With HSE06 hybrid DFT, we obtain for LaCoC2 [Cc] (remark: doubtful: it includes the strain energy of another functional's geometry) a ΔHf of -0.24 eV per atom. Calculations on an As_Sb center in A15 V3Sb (1-in-8 replacement) with vdW-DF-cx (remark: doubtful: it includes the strain energy of another functional's geometry) yield a substitution energy E_sub of -0.82 eV. With DFT (PBEsol), we obtain for a Ge_Al center (next to 8 Al, 2 Nb and 2 Ta) in TaNbMoAl9 [Fmm2] (1-in-27 replacement) a N(E) within ~0.4 eV of EF of 0.381 states/eV per atom. Calculations on Ti2PdSi2 [P4/mbm] with r2SCAN meta-GGA yield a ΔHf of -0.81 eV per atom. With r2SCAN meta-GGA, we obtain for YCuBC [P4/nmm] a N(E) within ~0.4 eV of EF of 0.261 states/eV per atom. Calculations on a (010) thin film of Co2Ni3As2 (approximately 11 Å thick, indexed in the unit cell of the ordered structure) with N12 yield an E_vac − EF of 3.99 eV. Calculations on a (11-20) slab of NiCu4Al2 [R3m] (d_slab = 5.3 Å) with DFT (PBEsol) yield a surface energy of 1.63 J m⁻². Calculations on a (11-20) slab of SrAuAs [P-6m2] (d_slab = 8.8 Å) with r2SCAN meta-GGA yield an ionization energy of 3.40 eV. With r2SCAN meta-GGA, we obtain for the (110) surface of FePt2Au [P4/mmm] (3.9 Å film) a net magnetization of 1.08 μB/atom. Calculations on a (010) thin film of CdGeN2 (cadmium germanium nitride) (approximately 14 Å thick, indexed in the unit cell of the ordered structure) with r2SCAN meta-GGA yield an E_vac − E_CBM of 4.63 eV. With DFT-LDA, we obtain for a (010) slab of Rb2AgTaS4 [Fddd] (d_slab = 16.9 Å) an E_vac − E_CBM of 3.05 eV. With DFT (PBEsol), we obtain for Ti4InGeC2 [P-6m2] a ΔHf of -0.84 eV per atom.